Task: estimate the rVV10 result for GaInSeTe₂ [R3m, no. 160].
Answer: theoretical density 6.048 g cm⁻³, average nearest-neighbour interatomic distance 2.885 Å, lattice constant a 4.191 Å, c 28.09 Å and mean Ga-site bond distance (CN = 6) 2.904 Å